| crystal | space group | case | functional | remark | result |
|---|---|---|---|---|---|
| hexagonal chromium diphosphide (CrP2) | P-6m2 | - | GGA-PBEsol | without LO-TO splitting | highest zone-center phonon 539 cm-1 |
| hexagonal As2Ba3BiNa3 | P-62m | 1.5 GPa | evGW0@r2SCAN | - | computed smallest direct gap 1.593 eV |
| rhombohedral MoNi3 | R-3m | constrained to the MoPd3 lattice | r2SCAN+rVV10 | - | magnetic moment 0.54 μB/atom |
| cubic Mo3Sb | Pm-3n | +2% equibiaxial strain in (001) | MS-B86bl | - | density of states within about 0.2 eV of the Fermi level 0.707 states/eV per atom |